ωB97X-D3(BJ) gives gaseous Mg(OH)(hfac) (name: (hexafluoroacetylacetonato)(hydroxo)magnesium) a shortest Mg-O distance (center to ligand) of 1.759 Å, a longest Mg-O distance (center to ligand) of 1.958 Å, a smallest O-Mg-O angle of 90 degrees and a largest O-Mg-O angle of 135 degrees.